Simulation summary

With r²SCAN, we obtain for BaGa2Sn2 (I4/mmm) an avg. Bader charge (Ba) of 1.27 e, an avg. Bader charge (Ga) of -0.24 e and an avg. Bader charge (Sn) of -0.39 e.
With r2SCAN+U, we obtain for monoclinic copper platinum oxide Cu2Pt3O8 (C2/m, #12) an avg. Bader charge (Cu) of 1.24 e, an avg. Bader charge (Pt) of 1.61 e and an avg. Bader charge (O) of -0.91 e.
With r²SCAN, we obtain for monoclinic Ba-Pd-Pt compound Ba2PdPt (P2_1/m, #11) an avg. Bader charge (Ba) of 1.19 e, an avg. Bader charge (Pd) of -1.01 e and an avg. Bader charge (Pt) of -1.37 e.
Calculations on tetragonal Y-Pd-Al compound YPd5Al (P4/mmm, #123) with r²SCAN yield an avg. Bader charge (Y) of 1.73 e, an avg. Bader charge (Pd) of -0.74 e and an avg. Bader charge (Al) of 1.98 e.
With r²SCAN, we obtain for tetragonal La-Pd-Ga compound LaPd3Ga4 (P4/mmm, #123) an avg. Bader charge (La) of 1.62 e, an avg. Bader charge (Pd) of -0.98 e and an avg. Bader charge (Ga) of 0.33 e.
Calculations on orthorhombic lanthanum nickel hafnium sulfide La2NiHfS5 (Cmc2_1, #36) with r²SCAN yield an avg. Bader charge (La) of 1.86 e, an avg. Bader charge (Ni) of 0.25 e, an avg. Bader charge (Hf) of 2.06 e and an avg. Bader charge (S) of -1.21 e.
Calculations on monoclinic uranium pentoxide (C2/c, #15) with r2SCAN+U yield an avg. Bader charge (U) of 2.89 e and an avg. Bader charge (O) of -1.16 e.
Calculations on tetragonal Sr-Ca-La-Co compound SrCa2LaCo (P4/mmm, #123) with r²SCAN yield an avg. Bader charge (Sr) of 0.72 e, an avg. Bader charge (Ca) of 1.05 e, an avg. Bader charge (La) of 0.40 e and an avg. Bader charge (Co) of -2.94 e.
With r²SCAN, we obtain for orthorhombic La-Ni-Al compound La2Ni3Al5 (Cmc2_1, #36) an avg. Bader charge (La) of 1.21 e, an avg. Bader charge (Ni) of -2.16 e and an avg. Bader charge (Al) of 0.81 e.
With r2SCAN+U, we obtain for rhombohedral trimanganese tellurate (R-3, #148) an avg. Bader charge (Mn) of 1.56 e, an avg. Bader charge (Te) of 3.40 e and an avg. Bader charge (O) of -1.35 e.
Calculations on tetragonal calcium gold silicide Ca2Au5Si (I4mm, #107) with r²SCAN yield an avg. Bader charge (Ca) of 1.50 e, an avg. Bader charge (Au) of -0.87 e and an avg. Bader charge (Si) of 1.37 e.
With r²SCAN, we obtain for cubic yttrium(III) oxide an avg. Bader charge (Y) of 2.21 e and an avg. Bader charge (O) of -1.47 e.
Calculations on monoclinic C6H18O6OsP3S6 (C2/c, #15) with r2SCAN+rVV10 yield an avg. Bader charge (Os) of 0.88 e, an avg. Bader charge (H) of 0.06 e, an avg. Bader charge (C) of 0.41 e, an avg. Bader charge (P) of 2.66 e, an avg. Bader charge (O) of -1.36 e and an avg. Bader charge (S) of -0.71 e.
With r²SCAN, we obtain for cubic barium iridium oxide Ba4Ir6O19 (I23, #197) an avg. Bader charge (Ba) of 1.64 e, an avg. Bader charge (Ir) of 2.06 e and an avg. Bader charge (O) of -1.00 e.
With r²SCAN, we obtain for orthorhombic silver gold antimonide Ag2Au5Sb (Cmmm, #65) an avg. Bader charge (Ag) of 0.24 e, an avg. Bader charge (Au) of -0.20 e and an avg. Bader charge (Sb) of 0.52 e.
Calculations on TaRh2Au (P4/mmm) with r²SCAN yield an avg. Bader charge (Ta) of 1.63 e, an avg. Bader charge (Rh) of -0.48 e and an avg. Bader charge (Au) of -0.68 e.
Calculations on tetragonal Rh2CaB2N (I4/mmm, #139) with r²SCAN yield an avg. Bader charge (Ca) of 1.48 e, an avg. Bader charge (Rh) of -0.48 e, an avg. Bader charge (B) of 0.84 e and an avg. Bader charge (N) of -2.21 e.
With r2SCAN+rVV10, we obtain for C2I2F4 (P21/c) an avg. Bader charge (C) of 1.20 e, an avg. Bader charge (I) of 0.15 e and an avg. Bader charge (F) of -0.68 e.
Calculations on tetragonal Sr-Pd-Au-Ga compound SrPdAuGa2 (I-4m2, #119) with r²SCAN yield an avg. Bader charge (Sr) of 1.44 e, an avg. Bader charge (Pd) of -0.72 e, an avg. Bader charge (Au) of -1.00 e and an avg. Bader charge (Ga) of 0.14 e.
With r²SCAN, we obtain for tetragonal strontium nickel hydride Sr2NiH5 (I4mm, #107) an avg. Bader charge (Sr) of 1.45 e, an avg. Bader charge (Ni) of -0.01 e and an avg. Bader charge (H) of -0.58 e.
Calculations on orthorhombic mercury zinc oxide HgZn3O4 (Pmn2_1, #31) with r²SCAN yield an avg. Bader charge (Hg) of 0.93 e, an avg. Bader charge (Zn) of 1.29 e and an avg. Bader charge (O) of -1.20 e.
With r²SCAN, we obtain for monoclinic Sc-Au-Al compound Sc3Au4Al7 (C2/m, #12) an avg. Bader charge (Sc) of 1.58 e, an avg. Bader charge (Au) of -3.27 e and an avg. Bader charge (Al) of 1.19 e.
With r²SCAN, we obtain for orthorhombic calcium scandium oxide (Pnma, #62) an avg. Bader charge (Ca) of 1.57 e, an avg. Bader charge (Sc) of 2.07 e and an avg. Bader charge (O) of -1.43 e.
With r2SCAN+U, we obtain for CaCrAs2O7 (P21/c) an avg. Bader charge (Ca) of 1.68 e, an avg. Bader charge (Cr) of 1.53 e, an avg. Bader charge (As) of 2.84 e and an avg. Bader charge (O) of -1.27 e.